Hf5MoC6 (C2/m) | MVS | N(E) within ~0.4 eV of EF: 0.269 states/eV per atom
cubic Rb4MoS4 (No. 215), +3.6% shear strain between [110] and [001] | PBEsol | maximum spin magnetic moment on a single atom: 1.339 Bohr magnetons | elastic strain energy: 0.862 meV atom⁻¹ | shear stress component: 0.243 GPa
orthorhombic Fe3Pt2PdNi6 (No. 25) | HSE06 | calculated band-gap energy: 0.00 eV
triclinic C7H7ClO4 (No. 2) | HSE06+D3(BJ) (remark: doubtful) | hole conductivity effective mass (directional harmonic mean): 4.454 m_e
monoclinic AsCl5 (No. 14) | GW (G0W0 from PBE) | calculated band-gap energy: 3.39 eV
orthorhombic Ti2MoN3 (No. 71), at 6 GPa | PET-OMat-S (machine-learned potential) | cell volume per atom: 9.6 A^3/atom
cubic Rb3SbTe4 (No. 217) | HSE06 | cell volume per atom: 44.5 A^3/atom
orthorhombic Fe3In2B2 (No. 65), no spin | PBEsol | lattice parameter a: 2.916 Å | lattice constant b: 19.23 Å | cell length c: 2.847 Å | density ρ: 8.710 g/cm^3 | mean nearest-neighbor separation: 2.225 Å
MgIrLi2 (I4/mmm) | LDA | cell volume per atom: 13.8 A^3/atom
cubic double perovskite Ba2BiTaO6, at 2.5 GPa | PET-OMat-S (machine-learned potential) | cell volume per atom: 16.1 A^3/atom
PtTl2F6 (P-3m1), +1.5% uniaxial strain along [1-100] | PBEsol | median optical transition energy: 6.844 eV | elastic strain energy: 0.289 meV atom⁻¹ | uniaxial stress σ (positive in tension): 0.434 GPa
cubic Mn3Ga (No. 225) | r²SCAN | magnetic moment: 0.94 Bohr magnetons per atom [experiment: Mn3Ga (cubic D0_3, Fm-3m): saturation moment per atom = 0.133 μB (film, 300 K, on V-buffered MgO, possible atomic disorder)]